Calculated properties

When the earliest intermediate in the cleavage of the W-O bond joining WO2(OH) to OWO2OH (a WO3 cluster model) by aqueous HF2⁻ accompanied by NH4⁺ (3 further explicit waters, etchant at 1 mol/L, its parts already together, a path on which the metal first binds the new group; at this point: with the bond whole and a new group other than water on the metal) is calculated with B3LYP-D4/C-PCM, the ∠(new bond, bond to LG) is 151 °.